Computed values

Task: estimate the r²SCAN result for hexagonal Nb$_3$AsTe$_3$ (space group P6$_3$/m) (r2SCAN-optimized geometry).
Answer: average carrier speed at the Fermi level 2.79 ×10⁵ m/s

Q: What does GGA-PBEsol give for hexagonal CaPd$_2$Al$_3$ (space group P6/mmm) (r2SCAN-optimized geometry)?
A: The average carrier speed at the Fermi level is 6.26 ×10⁵ m/s.

Q: What does LAK give for orthorhombic ZrGe$_2$ (space group Cmcm) (after r2SCAN structural relaxation, unit cell with c < a < b)?
A: The average carrier speed at the Fermi level is 6.59 ×10⁵ m/s.

Task: estimate the GGA-PBEsol result for Heusler Pd$_2$ZrAl (r2SCAN-optimized geometry) (remark: the lattice has imaginary phonons at 295 K in one or more functionals).
Answer: average carrier speed at the Fermi level 4.59 ×10⁵ m/s

Task: estimate the r²SCAN+SOC result for h-ZrRuP (space group P$\bar{6}$2m) (r2SCAN-optimized geometry).
Answer: average carrier speed at the Fermi level 2.74 ×10⁵ m/s

Task: estimate the HSE result for tetragonal CoIn$_3$ (space group P4$_2$/mnm) (r2SCAN-optimized geometry).
Answer: average carrier speed at the Fermi level 5.83 ×10⁵ m/s

Q: What does LAK give for Mg2Ir5SiB2 (space group P4/mbm) (r2SCAN structure)?
A: The average carrier speed at the Fermi level is 8.60 ×10⁵ m/s.

Q: What does GGA-PBEsol give for trigonal Ti$_6$O (space group P$\bar{3}$1c) (r2SCAN-optimized geometry)?
A: The average carrier speed at the Fermi level is 2.07 ×10⁵ m/s.

Q: What does LAK give for LaRhGe3 (space group I4mm) (r2SCAN structure)?
A: The average carrier speed at the Fermi level is 6.68 ×10⁵ m/s.

Q: What does r²SCAN give for L12 LaPd$_3$ (space group Pm$\bar{3}$m) (r2SCAN-optimized geometry)?
A: The average carrier speed at the Fermi level is 8.22 ×10⁵ m/s.

Task: estimate the LAK result for orthorhombic SrPdIn$_4$ (space group Cmcm) (at the r2SCAN equilibrium geometry, lattice constants ordered a < c < b).
Answer: average carrier speed at the Fermi level 8.91 ×10⁵ m/s

Q: What does r²SCAN+SOC give for Th3P4-type La$_3$Te$_4$ (r2SCAN-optimized geometry) (remark: without dispersion, so weakly bound layers or chains may lie too far apart)?
A: The average carrier speed at the Fermi level is 2.39 ×10⁵ m/s.

Task: estimate the GGA-PBEsol result for orthorhombic NiPdTe (space group Pnma) (r²SCAN geometry, b < c < a setting).
Answer: average carrier speed at the Fermi level 4.35 ×10⁵ m/s

Q: What does r²SCAN give for NiAs-type NiBi (space group P63/mmc) (r2SCAN structure)?
A: The average carrier speed at the Fermi level is 7.59 ×10⁵ m/s.

Q: What does r²SCAN give for orthorhombic Ba$_3$Ge$_5$ (space group Cmcm) (after r2SCAN structural relaxation, unit cell with b < a < c)?
A: The average carrier speed at the Fermi level is 3.63 ×10⁵ m/s.

Task: estimate the GGA-PBEsol result for rhombohedral Li$_2$Si (space group R$\bar{3}$m) (r2SCAN-optimized geometry).
Answer: average carrier speed at the Fermi level 7.75 ×10⁵ m/s

Q: What does r²SCAN+SOC give for Pd3Be (space group Cmcm) (r2SCAN structure, axes a < c < b)?
A: The average carrier speed at the Fermi level is 6.85 ×10⁵ m/s.

Q: What does r²SCAN+SOC give for hexagonal Hf$_5$GaSn$_3$ (space group P6$_3$/mcm) (r2SCAN-optimized geometry)?
A: The average carrier speed at the Fermi level is 3.80 ×10⁵ m/s.

Q: What does r²SCAN give for YNiGa (space group Pnma) (r2SCAN structure, axes b < a < c)?
A: The average carrier speed at the Fermi level is 3.96 ×10⁵ m/s.

Q: What does r²SCAN give for LuRuB2 (space group Pnma) (r2SCAN structure, axes b < a < c)?
A: The average carrier speed at the Fermi level is 2.01 ×10⁵ m/s.

Q: What does r²SCAN+SOC give for rhombohedral Sr$_2$Au$_6$Zn$_3$ (space group R$\bar{3}$c) (r2SCAN-optimized geometry)?
A: The average carrier speed at the Fermi level is 6.25 ×10⁵ m/s.

Task: estimate the LAK result for LaNiSi2 (space group Cmcm) (r2SCAN structure, axes c < a < b).
Answer: average carrier speed at the Fermi level 5.91 ×10⁵ m/s

Task: estimate the r²SCAN result for monoclinic Bi$_9$I$_2$ (space group P2$_1$/m) (after r2SCAN structural relaxation, unit cell with b < a < c) (remark: without dispersion, so weakly bound layers or chains may lie too far apart).
Answer: average carrier speed at the Fermi level 5.04 ×10⁵ m/s

Task: estimate the LAK result for Chevrel-phase NaMo$_6$Se$_8$ (r2SCAN-optimized geometry).
Answer: average carrier speed at the Fermi level 1.71 ×10⁵ m/s

Q: What does r²SCAN+SOC give for orthorhombic Ca$_2$Ni$_3$Ge$_2$ (space group Pmma) (r²SCAN geometry, b < c < a setting)?
A: The average carrier speed at the Fermi level is 3.40 ×10⁵ m/s.

Q: What does r²SCAN give for orthorhombic BaSn (space group Cmcm) (after r2SCAN structural relaxation, unit cell with c < a < b)?
A: The average carrier speed at the Fermi level is 4.57 ×10⁵ m/s.

Q: What does LAK give for rhombohedral Rh$_3$Tl$_2$S$_2$ (space group R$\bar{3}$m) (r2SCAN-optimized geometry)?
A: The average carrier speed at the Fermi level is 3.64 ×10⁵ m/s.

Task: estimate the GGA-PBEsol result for beta-LiAl (space group Fd$\bar{3}$m) (r2SCAN-optimized geometry).
Answer: average carrier speed at the Fermi level 5.96 ×10⁵ m/s

Task: estimate the LAK result for cubic YAg (space group Pm$\bar{3}$m) (r2SCAN-optimized geometry).
Answer: average carrier speed at the Fermi level 6.59 ×10⁵ m/s

Task: estimate the LAK result for hexagonal LuAgPb (space group P$\bar{6}$2m) (r2SCAN-optimized geometry).
Answer: average carrier speed at the Fermi level 4.77 ×10⁵ m/s

Task: estimate the r²SCAN result for tetragonal BaCu$_2$As$_2$ (space group I4/mmm) (r2SCAN-optimized geometry).
Answer: average carrier speed at the Fermi level 5.72 ×10⁵ m/s

Task: estimate the LAK result for TaPt3 (space group Pmmn) (r2SCAN structure, axes a < c < b).
Answer: average carrier speed at the Fermi level 4.94 ×10⁵ m/s